First-principles data

Compound  Case  Theory  Farthest excursion of the struck atom (after a recoil of 11.9 eV) [Å]  Farthest excursion of the struck atom (after a recoil of 14.3 eV) [Å]
IGZO (InGaZnO$_{4}$)  O primary knock-on atom (PKA), layered Ga/Zn-ordered structure (b < a < c), 2 Ga + 2 Zn bonded neighbours, 182-atom box, T = 0 K, kick [-0.03 -1 -0.16], 44° off the nearest bond direction, miss distance 0.7 Å to the Ga atom 3.9 Å ahead  r2SCAN molecular dynamics  2.15  2.62